[PBE+D3(BJ)] Ga3Al5P4Sb4 (R3m), neutral Ga vacancy (site 2 of 3), 48-atom cell, from the pure elements (remark: doubtful: it includes the strain energy of another functional's geometry): defect formation energy = 1.93 eV
[LDA] Al5InN6 (Cm), neutral aluminum monovacancy (site 4 of 5), pure-element reservoirs, 36-atom supercell (remark: doubtful: it includes the strain energy of another functional's geometry): defect formation energy = 9.56 eV
[r2SCAN] Bi2Ru2O7 (I41/amd), neutral Bi-on-Ru antisite, 44-atom cell, from the pure elements (remark: doubtful): defect formation energy = 1.22 eV
[PBE] Cd5ZnSe6 (R3), neutral Se vacancy (site 1 of 4), 24-atom cell, from the pure elements: defect formation energy = 2.69 eV
[LDA] In6Al (C2/m), neutral Al vacancy, 35-atom cell, Al-rich (remark: doubtful: it includes the strain energy of another functional's geometry): defect formation energy = 0.09 eV
[LDA] BiSbSe3, neutral antimony monovacancy in a sheet, pure-element reservoirs, 35-atom supercell: defect formation energy = 2.50 eV
[PBEsol] O6Pb2ScTa (Amm2), neutral lead monovacancy, pure-element reservoirs, 30-atom supercell: defect formation energy = 3.96 eV
[r2SCAN+D3(BJ)] ordered Ge0.5Si0.5O2 (C2), neutral oxygen monovacancy (site 3 of 5), pure-element reservoirs, 36-atom supercell (remark: doubtful: it includes the strain energy of another functional's geometry): defect formation energy = 4.13 eV
[PET-OMat-S (machine-learned potential)] AuGeSc (P6_3mc), neutral scandium monovacancy, pure-element reservoirs, 36-atom supercell: defect formation energy = 2.27 eV
[MACE-MPA-0+D3(BJ) (machine-learned potential)] Al2InP3 (P3m1), neutral phosphorus monovacancy (next to 1 Al and 3 In), -2.4% biaxial strain in the (0001) plane (cubic {111}), 24-atom supercell, referenced to the pure elements: defect formation energy = 1.09 eV
[PBE+D4] AlAs6Ga5 (C222), neutral arsenic monovacancy (next to 4 Ga), pure-element reservoirs, 24-atom supercell (remark: doubtful: it includes the strain energy of another functional's geometry): defect formation energy = 3.29 eV
[LAK] A15 Mo3Ga (Pm-3n), neutral Mo vacancy, 32-atom cell, Ga-rich (remark: doubtful: it includes the strain energy of another functional's geometry): defect formation energy = 2.68 eV